With r2SCAN+rVV10, we obtain for a t-ZrO2 (101) slab in vacuum (P42/nmc, 6 cation layers) (indexed on a 3.6 × 3.6 × 5.2 Å cell, with 2 H2O taken up on each face, doped with 1 La for Zr and 1 interstitial H per 45 Å² cell, dopants in the second cation layer) (remark: this method missed its lab check) a segregation energy from the film's middle (negative if favorable) of -0.459 eV per La.